Simulation summary

With HSEsol, we obtain for Cu2ZnSnSeTe3 (Cm) (+2% biaxial strain in the (001) plane) an average volume per atom of 26.9 Å³ per atom.

With GGA-PBEsol, we obtain for Pt2PdB (Imma) an average volume per atom of 13.2 Å³ per atom.

Calculations on LiNbO3-type O<sub>3</sub>TiZn (R3c) with rev-vdW-DF2 yield an average volume per atom of 10.4 Å³ per atom.

Calculations on Rh2ZnSi (P4/mmm) with r²SCAN yield a (ρλ)_ab of 18.23 10⁻¹⁶ Ω m² and a (ρλ)_c of 8.990 10⁻¹⁶ Ω m².

Calculations on AuIn<sub>3</sub>Pd<sub>2</sub> (P-3m1) with HSE12s (remark: without LO-TO splitting) yield a highest-frequency Γ mode without LO–TO splitting of 140 cm⁻¹.

Calculations on As<sub>2</sub>Ga<sub>3</sub>N (P3m1) ((10-10) in-plane biaxial strain of -1.2%) with HSE yield an average volume per atom of 18.7 Å³ per atom.

With r²SCAN, we obtain for Rb3TeH (Pm-3m) a calculated band gap of 3.21 eV.

With GAM, we obtain for ordered SrSe<sub>0.25</sub>Te<sub>0.75</sub> (Cmmm) a calculated band gap of 1.92 eV.